compound	space group	system	method	electrical resistivity due to phonon scattering at 77 K in the Ziman approximation, using r2SCAN with any correction for spin-orbit interaction [uOhm cm]
HfSi2	Fddd	spin-orbit: if heavy	the Boltzmann equation for a metal (r2SCAN, scaled by Ziman's formula, with PBEsol's spin-orbit correction)	1.25
Y5TeS5	C2/m	-	the Boltzmann equation for a metal (r2SCAN, scaled by Ziman's formula, with PBEsol's spin-orbit correction)	6.41
Mg$_{16}$Al$_{12}$Sn	#217	-	the Boltzmann equation for a metal (r2SCAN, scaled by Ziman's formula, with PBEsol's spin-orbit correction)	4.60
Hf$_{3}$CN$_{2}$	#71	-	the Boltzmann equation for a metal (r2SCAN, scaled by Ziman's formula, with PBEsol's spin-orbit correction)	1.38
Hf4GaGe	P4/mcc	spin-orbit: if heavy	the Boltzmann equation for a metal (r2SCAN, scaled by Ziman's formula, with PBEsol's spin-orbit correction)	5.84
SrAuIn$_{3}$	#107	-	the Boltzmann equation for a metal (r2SCAN, scaled by Ziman's formula, with PBEsol's spin-orbit correction)	3.66
KAuSn	#12	-	the Boltzmann equation for a metal (r2SCAN, scaled by Ziman's formula, with PBEsol's spin-orbit correction)	11.73
ullmannite-type PdSbTe	-	spin-orbit: if heavy	the Boltzmann equation for a metal (r2SCAN, scaled by Ziman's formula, with PBEsol's spin-orbit correction)	6.29
CaPtIn2	Cmcm	-	the Boltzmann equation for a metal (r2SCAN, scaled by Ziman's formula, with PBEsol's spin-orbit correction)	3.35
Ti$_{6}$Sn$_{2}$P	#189	-	the Boltzmann equation for a metal (r2SCAN, scaled by Ziman's formula, with PBEsol's spin-orbit correction)	7.33
Au2HfIn	Fm-3m	-	the Boltzmann equation for a metal (r2SCAN, scaled by Ziman's formula, with PBEsol's spin-orbit correction)	5.18
1T-TiTe$_{2}$	-	-	the Boltzmann equation for a metal (r2SCAN, scaled by Ziman's formula, with PBEsol's spin-orbit correction)	16.76
Ta$_{8}$Mo	#139	-	the Boltzmann equation for a metal (r2SCAN, scaled by Ziman's formula, with PBEsol's spin-orbit correction)	4.05
antiperovskite La$_{3}$SnC	-	-	the Boltzmann equation for a metal (r2SCAN, scaled by Ziman's formula, with PBEsol's spin-orbit correction)	16.50
NaHgIn$_{4}$	#65	-	the Boltzmann equation for a metal (r2SCAN, scaled by Ziman's formula, with PBEsol's spin-orbit correction)	5.46
Ti$_{5}$Re$_{4}$Al	#123	-	the Boltzmann equation for a metal (r2SCAN, scaled by Ziman's formula, with PBEsol's spin-orbit correction)	2.34